Simulation summary

At the r2SCAN + T-matrix level, Sb on Si's site in 4H-SiC (P63mc) (4H polytype, hexagonal (h) Si site, charge +1) (remark: not checked against measurements; the defect's scattering is probably a little low; a weak resonance can come from the cell's size) shows a phonon-scattering resonance frequency f_res of 4.9 THz.
At the HSE06 (partly with r2SCAN force constants) + T-matrix level, a tin-for-aluminum substitution (SnAl) in w-aluminum nitride (charge +1) (remark: not checked against measurements; the defect's scattering is probably a little low; a weak resonance can come from the cell's size) shows a phonon-scattering resonance frequency f_res of 4.1 THz.
According to r2SCAN + T-matrix, a molybdenum substitutional (MoC) in diamond (carbon) (charge -1, 1 unpaired electron) (remark: not checked against measurements; leaves out scattering by the defect's spin or reorientation; rough, as its electronic state depends on the k-points; the force constants are rough) has a phonon-scattering resonance frequency f_res of 5.4 THz.
According to PBEsol (partly with r2SCAN force constants) + T-matrix, a germanium-for-boron substitution (GeB) in boron nitride (F-43m, No. 216) (charge +1) (remark: not checked against measurements; the defect's scattering is probably a little low; a weak resonance can come from the cell's size; from a small supercell, whose images affect the defect strongly) has a phonon-scattering resonance frequency f_res of 7.4 THz.